First-principles data

RPBE predicts that the TiRu$_4$Ga$_5$(100) surface (Cmmm) (slab: large) has a hydrogen adsorption energy calculated with the RPBE functional of -0.12 eV, an adsorption energy of CO calculated with the RPBE functional of -0.18 eV and a relative adsorption energy E$_{ad}$(H) − E$_{ad}$(CO) at the RPBE level of 0.07 eV.

RPBE predicts that the WAs$_2$(20-1) surface (C2/m) has a hydrogen adsorption energy calculated with the RPBE functional of -0.08 eV, an adsorption energy of OH calculated with the RPBE functional of 0.31 eV and a relative adsorption energy E$_{ad}$(H) − E$_{ad}$(OH) at the RPBE level of -0.39 eV.

RPBE gives the HgAs$_2$(0001) surface (P-3m1) a hydrogen adsorption energy calculated with the RPBE functional of 1.41 eV.

RPBE predicts that the Pb$_3$Bi$_{24}$ThTe$_{12}$Se$_{12}$S$_4$(001) surface (Cm) has a hydrogen adsorption energy calculated with the RPBE functional of 0.66 eV.

RPBE predicts that the YMg$_7$(001) surface (Cmcm) has a hydrogen adsorption energy calculated with the RPBE functional of -0.45 eV.

RPBE gives the Ti$_2$W$_{11}$Al$_5$(001) surface (P2/m) (slab: large) a hydrogen adsorption energy calculated with the RPBE functional of -0.17 eV.

RPBE predicts that the Mn$_5$Ga$_2$N(010) surface (Cmmm) has a hydrogen adsorption energy calculated with the RPBE functional of -0.11 eV, a nitrogen adsorption energy calculated with the RPBE functional of -0.62 eV and a hydrogen adsorption energy minus nitrogen adsorption energy calculated with the RPBE functional of 0.51 eV.

RPBE predicts that the filled skutterudite BaFe$_4$Sb$_{12}$(100) surface has a hydrogen adsorption energy calculated with the RPBE functional of -0.01 eV, an adsorption energy of OH calculated with the RPBE functional of -0.18 eV and a relative adsorption energy E$_{ad}$(H) − E$_{ad}$(OH) at the RPBE level of 0.16 eV.